A (001) slab of Ca2Ni6In [No. 141] (another cut) was studied in DFT (r2SCAN), where its surface energy equals 1.30 J/m².